Within r²SCAN+rVV10, Ca4Se3 (space group Pm-3m, no. 221) is found to have a net moment of 0.00 μB/atom.